Simulation summary

At the HSE06 (partly with r2SCAN force constants) + T-matrix and Boltzmann transport level, a substitutional Pb impurity at the Si site (PbSi) in zincblende silicon carbide (N<sub>defect</sub> = 1E+20 cm-3, zero defect charge) (remark: the same calculation in r2SCAN missed its lab check; from a small supercell, whose images affect the defect strongly) shows a κ<sub>L</sub> (300 K, defect mass perturbation only) of 174 W/mK and a lattice thermal conductivity κ<sub>L</sub> at 300 K including only the force-constant perturbation of the defect of 382 W/mK.
According to PBEsol (partly with r2SCAN force constants) + T-matrix and Boltzmann transport, Mo on Al's site in zinc-blende AlP (F-43m) (charge +1, 2 unpaired electrons, no free-carrier scattering) (remark: the same calculation in r2SCAN missed its lab check on dopants that give free carriers; the defect's scattering is probably a little low; leaves out scattering by the defect's spin or reorientation) has a lattice thermal conductivity at 300 K for a defect concentration of 1 × 10¹⁷ cm⁻³ of 82.4 W/mK, a phonon heat conductivity for 1 × 10¹⁸ defects per cubic centimetre at 300 K of 80.2 W/mK, a phonon contribution to the thermal conductivity at 300 K with 1 × 10¹⁹ defects per cm³ of 67.9 W/mK, a κ<sub>L</sub> at 300 K with 1 × 10²⁰ defects/cm³ of 39.7 W/mK and a lattice thermal conductivity at 300 K for a defect concentration of 1 × 10²¹ cm⁻³ of 15.0 W/mK.
According to HSE06 (partly with r2SCAN force constants) + T-matrix and Boltzmann transport, substitutional Ba (BaC) in cubic diamond (carbon) (electrically neutral) (remark: the same calculation in r2SCAN missed its lab check; rough, as it's largely extrapolated to long waves; from a small supercell, whose images affect the defect strongly) has a lattice thermal conductivity at 300 K for a defect concentration of 1 × 10²¹ cm⁻³ of 98.6 W/mK.
At the r2SCAN + T-matrix and Boltzmann transport level, a substitutional Cl impurity at the N site (ClN) in wurtzite aluminum nitride (P6<sub>3</sub>mc, No. 186) (q = +2, n<sub>def</sub> = 1 × 10²⁰ cm⁻³, no scattering by free carriers) (remark: this method missed its lab check on dopants that give free carriers; the defect's scattering is probably a little low) shows a lattice thermal conductivity perpendicular to the c axis at 300 K of 174 W/mK and a κ<sub>ph</sub>(300 K) along c of 163 W/mK.
According to PBEsol (partly with r2SCAN force constants) + T-matrix and Boltzmann transport, a substitutional F impurity at the O site (FO) in monoclinic hafnium oxide (O_3c site, defect charge -1, N<sub>def</sub> = 1×10²⁰ cm⁻³, scattering by carriers omitted, directional average) (remark: the same calculation in r2SCAN missed its lab check on dopants that give free carriers; the defect's scattering is probably a little low; the change in the bonds probably reaches beyond the atoms calculated; the host's anharmonic force constants fit less well than usual; sensitive to a small gap between the defect's levels) has a lattice thermal conductivity (T = 300 K, boundary mean free path Λ<sub>b</sub> = 20 nm) of 4.73 W/mK, a lattice thermal conductivity (T = 300 K, boundary mean free path Λ<sub>b</sub> = 100 nm) of 7.16 W/mK and a lattice thermal conductivity (T = 300 K, boundary mean free path Λ<sub>b</sub> = 1000 nm) of 9.89 W/mK.
At the PBEsol (partly with r2SCAN force constants) + T-matrix and Boltzmann transport level, substitutional Hf (HfSi) in diamond cubic silicon (1×10²⁰ cm⁻³ neutral defects, Hf displaced from the lattice site after relaxation) (remark: the same calculation in r2SCAN missed its lab check; from a small supercell, whose images affect the defect strongly) shows a κ<sub>L</sub> (300 K, defect mass perturbation only) of 52.7 W/mK and a lattice thermal conductivity κ<sub>L</sub> at 300 K including only the force-constant perturbation of the defect of 62.4 W/mK.
At the PBEsol (partly with r2SCAN force constants) + Boltzmann transport (3- and 4-phonon scattering) level, cubic boron phosphide (remark: only informally compared with measurements) shows a lattice thermal conductivity at 300 K without isotope scattering of 556 W/mK.
According to r2SCAN + T-matrix and Boltzmann transport, a substitutional Mo impurity at the B site (MoB) in c-boron arsenide (charge state -1, free-carrier scattering neglected) (remark: this method missed its lab check on dopants that give free carriers) has a lattice thermal conductivity at 300 K for a defect concentration of 1 × 10¹⁷ cm⁻³ of 1410 W/mK, a phonon heat conductivity for 1 × 10¹⁸ defects per cubic centimetre at 300 K of 1150 W/mK, a phonon contribution to the thermal conductivity at 300 K with 1 × 10¹⁹ defects per cm³ of 489 W/mK, a κ<sub>L</sub> at 300 K with 1 × 10²⁰ defects/cm³ of 129 W/mK and a lattice thermal conductivity at 300 K for a defect concentration of 1 × 10²¹ cm⁻³ of 41.8 W/mK.
At the PBEsol (partly with r2SCAN force constants) + T-matrix and Boltzmann transport level, Ta on Ga's site in zinc-blende GaP (F-43m) (neutral, 2 unpaired electrons) (remark: the same calculation in r2SCAN missed its lab check; leaves out scattering by the defect's spin or reorientation; from a small supercell, whose images affect the defect strongly) shows a lattice thermal conductivity at 300 K for a defect concentration of 1 × 10¹⁷ cm⁻³ of 96.1 W/mK, a phonon heat conductivity for 1 × 10¹⁸ defects per cubic centimetre at 300 K of 89.6 W/mK, a phonon contribution to the thermal conductivity at 300 K with 1 × 10¹⁹ defects per cm³ of 65.4 W/mK, a κ<sub>L</sub> at 300 K with 1 × 10²⁰ defects/cm³ of 33.5 W/mK and a lattice thermal conductivity at 300 K for a defect concentration of 1 × 10²¹ cm⁻³ of 13.1 W/mK.
At the HSE06 (partly with r2SCAN force constants) + T-matrix and Boltzmann transport level, a substitutional Se impurity at the O site (SeO) in indium gallium zinc oxide (R3m, No. 160) (ordered model, O site with 1 Ga and 3 Zn nearest neighbors, neutral defect density 1e20 cm⁻³, isotropic average) (remark: the same calculation in r2SCAN missed its lab check; the real, disordered material conducts heat much less well) shows a κ<sub>L</sub> (300 K, defect mass perturbation only) of 23.5 W/mK and a lattice thermal conductivity κ<sub>L</sub> at 300 K including only the force-constant perturbation of the defect of 21.4 W/mK.
At the PBEsol (partly with r2SCAN force constants) + T-matrix and Boltzmann transport level, interstitial Li in wurtzite BeO (P63mc) (charge +1, no free-carrier scattering, 1e20 defects/cm³) (remark: the same calculation in r2SCAN missed its lab check on dopants that give free carriers; the defect's scattering is probably a little low) shows a lattice thermal conductivity perpendicular to the c axis at 300 K of 254 W/mK and a κ<sub>ph</sub>(300 K) along c of 248 W/mK.
At the r2SCAN + T-matrix and Boltzmann transport level, a substitutional H impurity at the P site (HP) in ZB indium phosphide (neutral, off-site H, vacancy–interstitial-like, defect concentration 1×10²⁰ cm⁻³) (remark: this method missed its lab check) shows a lattice thermal conductivity (T = 300 K, boundary mean free path Λ<sub>b</sub> = 20 nm) of 3.23 W/mK, a lattice thermal conductivity (T = 300 K, boundary mean free path Λ<sub>b</sub> = 100 nm) of 5.84 W/mK and a lattice thermal conductivity (T = 300 K, boundary mean free path Λ<sub>b</sub> = 1000 nm) of 9.69 W/mK.
According to HSE06 (partly with r2SCAN force constants) + T-matrix and Boltzmann transport, a substitutional Mn impurity at the Ga site (MnGa) in hexagonal gallium nitride (charge q = 0, 2S = 4, n<sub>def</sub> = 1×10²⁰ cm⁻³, direction-averaged) (remark: the same calculation in r2SCAN missed its lab check; leaves out scattering by the defect's spin or reorientation; from a small supercell, whose images affect the defect strongly) has a κ<sub>L</sub> (300 K, defect mass perturbation only) of 220 W/mK and a lattice thermal conductivity κ<sub>L</sub> at 300 K including only the force-constant perturbation of the defect of 95.6 W/mK.
According to r2SCAN + T-matrix and Boltzmann transport, substitutional S (SGe) in diamond-cubic germanium (N<sub>defect</sub> = 1E+20 cm-3, zero defect charge) (remark: this method missed its lab check; rough, as its electronic state depends on the k-points; sensitive to a small gap between the defect's levels) has a lattice thermal conductivity (T = 300 K, boundary mean free path Λ<sub>b</sub> = 20 nm) of 6.77 W/mK, a lattice thermal conductivity (T = 300 K, boundary mean free path Λ<sub>b</sub> = 100 nm) of 12.3 W/mK and a lattice thermal conductivity (T = 300 K, boundary mean free path Λ<sub>b</sub> = 1000 nm) of 18.9 W/mK.
According to r2SCAN + T-matrix and Boltzmann transport, a vacancy on Si's site in zincblende GeSi (ordered structure, +2 charge state, electron-phonon scattering neglected) (remark: this method missed its lab check on dopants that give free carriers; the change in the bonds probably reaches beyond the atoms calculated; rough, as it's largely extrapolated to long waves; the real, disordered material conducts heat much less well; a lower structure may have been missed; this charge state may not be the stable one; rough, as an atom is too loosely held to be harmonic; sensitive to a small gap between the defect's levels) has a lattice thermal conductivity at 300 K for a defect concentration of 1 × 10²¹ cm⁻³ of 6.88 W/mK.
At the r2SCAN + T-matrix and Boltzmann transport level, a substitutional Sb impurity at the Al site (SbAl) in α-alumina (R-3c, No. 167) (q = +2, n<sub>def</sub> = 1 × 10²⁰ cm⁻³, no scattering by free carriers) (remark: this method missed its lab check on dopants that give free carriers; the defect's scattering is probably a little low) shows a lattice thermal conductivity perpendicular to the c axis at 300 K of 28.4 W/mK and a κ<sub>ph</sub>(300 K) along c of 29.1 W/mK.
At the PBEsol (partly with r2SCAN force constants) + T-matrix and Boltzmann transport level, a substitutional Cd impurity at the Zn site (CdZn) in zinc telluride (F-43m, No. 216) (N<sub>defect</sub> = 1E+20 cm-3, zero defect charge) (remark: the same calculation in r2SCAN missed its lab check; a lower structure may have been missed; this charge state may not be the stable one) shows a κ<sub>L</sub> (300 K, defect mass perturbation only) of 19.6 W/mK and a lattice thermal conductivity κ<sub>L</sub> at 300 K including only the force-constant perturbation of the defect of 19.6 W/mK.
At the PBEsol (partly with r2SCAN force constants) + T-matrix and Boltzmann transport level, a substitutional Mg impurity at the Ga site (MgGa) in beta-gallium oxide (C2/m, No. 12) (direction-averaged, octahedral Ga position, defect charge -1, N<sub>defect</sub> = 1 x 10^20 cm^-3, carrier scattering of phonons omitted) (remark: the same calculation in r2SCAN missed its lab check on dopants that give free carriers; the defect's scattering is probably a little low) shows a lattice thermal conductivity κ<sub>L</sub> at 300 K including only the force-constant perturbation of the defect of 16.6 W/mK.
At the HSE06 (partly with r2SCAN force constants) + T-matrix and Boltzmann transport level, P on Si's site in beta-Si3N4 (P63/m) (charge +1, no free-carrier scattering, 1e20 defects/cm³, averaged over directions) (remark: the same calculation in r2SCAN missed its lab check on dopants that give free carriers; the defect's scattering is probably a little low; this method makes the pure crystal's conductivity far too high) shows a lattice thermal conductivity κ<sub>L</sub> at 300 K including only the force-constant perturbation of the defect of 185 W/mK.
According to HSE06 (partly with r2SCAN force constants) + T-matrix and Boltzmann transport, Sn on B's site in BN (F-43m) (charge +1, no free-carrier scattering, 1e20 defects/cm³) (remark: the same calculation in r2SCAN missed its lab check on dopants that give free carriers; the defect's scattering is probably a little low; from a small supercell, whose images affect the defect strongly) has a lattice thermal conductivity (T = 300 K, boundary mean free path Λ<sub>b</sub> = 20 nm) of 57.7 W/mK, a lattice thermal conductivity (T = 300 K, boundary mean free path Λ<sub>b</sub> = 100 nm) of 140 W/mK and a lattice thermal conductivity (T = 300 K, boundary mean free path Λ<sub>b</sub> = 1000 nm) of 231 W/mK.
According to r2SCAN + T-matrix and Boltzmann transport, Al in an interstitial position (Al<sub>i</sub>) in zincblende gallium arsenide (charge state +3, free-carrier scattering neglected) (remark: this method missed its lab check on dopants that give free carriers; the defect's scattering is probably a little low) has a lattice thermal conductivity at 300 K for a defect concentration of 1 × 10¹⁷ cm⁻³ of 42.5 W/mK, a phonon heat conductivity for 1 × 10¹⁸ defects per cubic centimetre at 300 K of 42.2 W/mK, a phonon contribution to the thermal conductivity at 300 K with 1 × 10¹⁹ defects per cm³ of 39.1 W/mK, a κ<sub>L</sub> at 300 K with 1 × 10²⁰ defects/cm³ of 26.3 W/mK and a lattice thermal conductivity at 300 K for a defect concentration of 1 × 10²¹ cm⁻³ of 12.8 W/mK.
At the r2SCAN + T-matrix and Boltzmann transport level, Zn in an interstitial position (Zn<sub>i</sub>) in bixbyite indium oxide (Ia-3, No. 206) (charge state +2, free-carrier scattering neglected) (remark: this method missed its lab check on dopants that give free carriers; the defect's scattering is probably a little low) shows a lattice thermal conductivity at 300 K for a defect concentration of 1 × 10¹⁷ cm⁻³ of 13.4 W/mK, a phonon heat conductivity for 1 × 10¹⁸ defects per cubic centimetre at 300 K of 13.3 W/mK, a phonon contribution to the thermal conductivity at 300 K with 1 × 10¹⁹ defects per cm³ of 12.4 W/mK and a κ<sub>L</sub> at 300 K with 1 × 10²⁰ defects/cm³ of 8.88 W/mK.
At the HSE06 (partly with r2SCAN force constants) + T-matrix and Boltzmann transport level, a substitutional Sn impurity at the Mg site (SnMg) in rocksalt magnesium oxide (q = +2, n<sub>def</sub> = 1 × 10²⁰ cm⁻³, no scattering by free carriers) (remark: the same calculation in r2SCAN missed its lab check on dopants that give free carriers) shows a κ<sub>L</sub> (300 K, defect mass perturbation only) of 44.3 W/mK.
At the r2SCAN + T-matrix and Boltzmann transport level, Cu in an interstitial position (Cu<sub>i</sub>) in wurtzite zinc oxide (P6<sub>3</sub>mc, No. 186) (q = +1, defect density 1×10²⁰ cm⁻³, without phonon-carrier scattering, orientational average) (remark: this method missed its lab check on dopants that give free carriers; the defect's scattering is probably a little low) shows a phonon thermal conductivity at 300 K including only the defect's force-constant perturbation and not its mass of 28.1 W/mK.